| Compound | Case | Theory | Remark | Result |
|---|---|---|---|---|
| substitutional Ni (Si site, 4.2 Å deep) in Si-terminated RhSi(011) (MnP prototype) | c > a > b cell setting | BEEF-vdW on rescaled rev-vdW-DF2 geometries | the same calculation in rev-vdW-DF2 missed its lab check on pure metals | Ni-for-Si replacement energy (reference states: ferromagnetic solid for Ni, elemental solid for Si) 2.51 eV |
| α-cristobalite SiO2(101) surface with 2.4 OSi(CH3)3 and 2.4 OH groups per nm² | Cl atom (bonded to C of the surface; accepting an H bond from O) of reacted Cl2 (split into CH3Cl (with CH3 from the slab, with no bond to the surface) and Cl (on Si)), 0.61 nm⁻² coverage | HSE06 ΔSCF on r2SCAN+rVV10 geometries | its lab check passed, but had no case like this; one of several forms of this termination; other products may be lower | Cl 2p3/2 binding energy (referenced to the vacuum level of the adsorbate-free surface, calibrated to one measured line) 205.10 eV |
| amorphous Si3N4, surface groups: 4.3 NH2/nm² + 4.3 NH/nm² | reaction Hhfac → hfac* + H* (by O-H scission, opening one of the surface's Si-N bonds; Hhfac = hexafluoroacetylacetone (enol)), 1.16 nm² surface unit cell | r2SCAN+rVV10 | its edge-sharing tetrahedra may be unusually reactive; one patch of a glass that a learned potential made; the slab has a lower form | r(H–N) for the bond formed, product structure 1.01 angstrom; r(O–Si) for the bond formed, product structure 1.71 angstrom |
| monoclinic P21/c HfO2 with 12.5% cation-site La doping and 3.12% of O sites vacant for charge compensation | zero stress, one Hf28La4O62 special quasirandom structure (SQS) | r2SCAN | not checked against measurements | mean optical dielectric constant 4.49 |
| amorphous In-Ga-O with In:Ga = 1:1 | In atom (neighbours O at 2.12, 2.14, 2.22, 2.26, 2.29 and 2.40 Å; nearest metal In at 3.08 Å; 4.91 Å from the defect) at an O vacancy (charge +1; the missing O was bonded to 1 In and 2 Ga; nearest metals Ga at 1.7 Å, Ga at 1.8 Å, In at 2.5 Å, In at 3.5 Å and In at 3.8 Å) | r2SCAN | a learned potential made the glass; this form is never the stable one in HSE06 | N_s↑ − N_s↓ in the atom's PAW sphere 0.005 electrons; α minus β p-electron population in the atom's PAW sphere 0.002 electrons; d-orbital spin population in the atom's PAW sphere 0.001 electrons |
| gas-phase ion-pair formation e⁻ + IrMe3 → IrMe2⁺ + CH3⁻ + e⁻ | - | PBE0-D3(BJ)//ωB97X-D3(BJ) | not checked against measurements; includes a large, rough spin-orbit shift | thermochemical reaction threshold ΔE(0 K) 10.55 eV |
| Al atom adsorbed on La-terminated C15-Al2La(331) | unreconstructed surface, lowest-energy termination | PBEsol | the same calculation in r2SCAN missed its lab check on pure metals' adatoms; a lower path may exist; this ideal face wouldn't be stable in equilibrium | activation energy for migration across [-110] 2.09 eV |
| reaction Ru(C6H6)* → Ru(cyclo[CCHCHCHCHCH])* + H* on Ru/Si-terminated CsCl-type RuSi(110) | - | rev-vdW-DF2 | this method missed its lab check | transition-state energy relative to the adsorbed reactant 1.70 eV |
| O-site vacancy in 5:1 In:Zn amorphous oxide (cation atomic ratio) | 174-atom supercell, sample 6 | HSE06 + transition-state theory with r2SCAN prefactors | a learned potential made the glass; not checked against measurements | log10 of the defect diffusivity in cm²/s, charge +2, 100 °C -18.3; log10 of the defect diffusivity in cm²/s, charge +2, 200 °C -14.7; log10 of the defect diffusivity in cm²/s, charge +2, 300 °C -12.3; log10 of the defect diffusivity in cm²/s, charge +2, 400 °C -10.6 |
| amorphous InGaZnO4 generated with a cooling rate of 270 K/ps | O atom (bonded to 1 In and 2 Ga; 2.72 Å from the defect) at an O vacancy (charge 0; the missing O was bonded to 3 In and 1 Ga; nearest metals In at 1.5 Å, In at 2.1 Å, In at 2.4 Å, Ga at 2.8 Å and In at 3.7 Å) | r2SCAN | such values missed their lab check; a learned potential made the glass | C_Q (e²qQ/h) of ¹⁷O 6.37 MHz; quadrupole asymmetry parameter η 0.47 |
| SiI2 adsorbed on Si-terminated IrSi(011) (axes b < a < c) | - | RPBE//rev-vdW-DF2 | the same calculation in rev-vdW-DF2 missed its lab check on binding energies | adsorption Gibbs free energy ΔG_ads(T, p) at T = 200 °C and p = 10 Pa, harmonic approximation -0.95 eV; adsorption Gibbs free energy ΔG_ads(T, p) at T = 300 °C and p = 10 Pa, harmonic approximation -0.68 eV; adsorption Gibbs free energy ΔG_ads(T, p) at T = 400 °C and p = 10 Pa, harmonic approximation -0.40 eV |
| aqueous Ge–H oxidation reaction between CH3C(O)OOH and the Ge(GeH3)3-H cluster model of Ge | 3 extra explicit waters, c(etchant) = 1 mol/L, oxidation in one step | PBE0-D3(BJ)/SMD//B3LYP-D4 | this method missed its lab check; B3LYP-D4 and ωB97M-V disagree, so the saddle may be misplaced; ωB97M-V's barriers for Ge and SiGe are far above those from measured etch rates | ΔG‡ at 25 °C (maximum rise in G from the reactants or any prior minimum) 89.2 kJ mol⁻¹; log10 of the pseudo-first-order Eyring rate constant per bond in s⁻¹ at 25 °C and 1 mol/L etchant -2.8 |